First-principles data

compound  space group  theory  volume [Å³/atom]
PdCoFe$_2$  #123  DFT (PBE)  12.7